Formula  Symmetry  Case  Theory  Result
lanthanum zirconium nickel germanide (LaZrNi2Ge2)  P-3m1  (11-20)-oriented surface, slab thickness = 6.3 Å  rev-vdW-DF2  WF 4.10 eV
intermetallic TaTiMoPt  I4/mmm  -  GGA-PBEsol  formation energy per atom -0.51 eV/atom